Calculated properties

Compound & Symmetry & Theory & Result \\
\hline
PdCoIn$_{4}$ & P4/mmm, no. 123 & PET-OMat-S (machine-learned potential) & shear modulus (Hill average) 19.51 GPa; Young's modulus (Hill average) 54.05 GPa; elastic constant C11 107.6 GPa; elastic constant C12 65.75 GPa; elastic constant C13 65.89 GPa; elastic constant C33 94.96 GPa \\
Mn$_{3}$V$_{9}$Si$_{4}$ & Pm$\bar{3}$m, no. 221 & MACE-MPA-0 (machine-learned potential) & shear modulus (Hill average) 31.92 GPa; Young's modulus (Hill average) 90.53 GPa; highest zone-centre vibration of the computed cell 348.1 cm⁻¹; Poisson's ratio (Hill average) 0.418; longitudinal speed of sound in a polycrystal 6.047 km/s; transverse speed of sound in a polycrystal 2.271 km/s \\
Ta$_{4}$Nb$_{3}$W$_{3}$ & Amm2, no. 38 & PET-MAD-S 1.6 (machine-learned potential) & shear modulus (Hill average) 52.54 GPa; Young's modulus (Hill average) 141.1 GPa; highest zone-centre vibration of the computed cell 193.5 cm⁻¹; energy of mixing from Ta2W3 and Ta2Nb3 in the I4/mmm structure 0.490 meV/atom; Poisson's ratio (Hill average) 0.343; longitudinal speed of sound in a polycrystal 3.851 km/s \\
Ti6CoCu5 & Cmm2 & MACE-MPA-0 (machine-learned potential) & shear modulus (Hill average) 58.16 GPa; Young's modulus (Hill average) 154.2 GPa; Poisson's ratio (Hill average) 0.326; longitudinal speed of sound in a polycrystal 5.911 km/s; transverse speed of sound in a polycrystal 3.006 km/s; elastic Debye temperature 413.5 K \\